{"formula": "AlOsO4", "sg": "P21/c, #14", "xc": "HSEsol", "remark": "doubtful", "volume per atom [Å³ per atom]": 9.6}